DFT results

Calculations on a (1 0 0) slab of Ca2 S4 Sn1 in P2₁/m with r²SCAN+rVV10 yield a surface energy σ of 0.01 J m-2.
Calculations on a (3 1 0) slab of Ca1 Pb3 Se4 in Pm3̄m with r²SCAN+rVV10 yield a surface energy σ of 0.49 J m-2.
With r²SCAN+rVV10, we obtain for a (112̄0) slab of Ac2 Ag1 As2 Mg1 Sb1 in R3m a surface energy σ of 1.02 J m-2.
Calculations on a (0001) slab of Mn4 O9 Ta2 in P3̄c1 with r²SCAN+U yield a surface energy σ of 0.88 J m-2.
Calculations on a (1 0 0) slab of As1 B3 P2 in Imm2 with r²SCAN+rVV10 yield a surface energy σ of 2.04 J m-2.
Calculations on a (112̄0) slab of Al1 Os3 Si2 Zr3 in P6̄2m with r2SCAN yield a surface energy σ of 2.58 J m-2.
With r2SCAN, we obtain for a (0 2 1) slab of Cu1 Ga1 S1 Se2 Zn1 in C222 a surface energy σ of 0.48 J m-2.
Calculations on a (1 0 2) slab of Ir1 Mn1 Si1 in Pnma with r2SCAN yield a surface energy σ of 2.06 J m-2.